We ran DFT (r2SCAN) on the recoil ejection of ZrF2 from the surface of fluorinated monoclinic ZrO2(001) with 7.5 bridging F per nm² (kick along the outward normal to the group ZrF2 as a whole with ligands that it shared with its neighbours, which has 4 Zr-O and 2 F-Zr bonds to the surface and whose Zr lies 1.14 Å below the highest atom, 1.07 nm² cell at 0 K) and found that its mean length of its Zr-O bonds to the surface (before the kick) is 2.07 Å, its mean length of its F-Zr bonds to the surface (before the kick) is 2.15 Å, its mean Zr-F bond length within the group (before the kick) is 2.12 Å, its total Bader charge of the group (before the kick) is 1.14 e, its Bader charge of the kicked Zr (before the kick) is 2.66 e and its mean Bader charge of the O bonded to it (before the kick) is -1.29 e.